First-principles data

[r2SCAN+rVV10] a free-standing (111) film of 10 cation layers cut from polar orthorhombic (Pca21) Hf0.5Zr0.5O2, polar axis c, Hf and Zr in alternate planes, with 4 H2O taken up on each face and 1 × (H⁺ taken off on the positive face and H⁺ added on the negative face) per 45 Å² cell (remark: not checked against measurements): mean cation Bader charge in cation layer 7 (counted from the polarization's positive face) = 2.67 e, mean cation Bader charge in cation layer 8 (counted from the polarization's positive face) = 2.67 e, mean cation Bader charge in cation layer 9 (counted from the polarization's positive face) = 2.67 e, mean cation Bader charge in cation layer 10 (counted from the polarization's positive face) = 2.67 e